Calculated properties

At the DD-RSH-CAM level, substitutional Fe on the Al site (FeAl) in luzonite Ga3AlAs4 (P-43m) (chemically ordered alloy) shows a shortest Fe–As separation, defect charge 0 of 2.47 Å, a Fe off-site displacement, q = 0 of 0.00 Å, a shortest Fe–As separation, defect charge -1 of 2.50 Å and a Fe off-site displacement, q = -1 of 0.00 Å.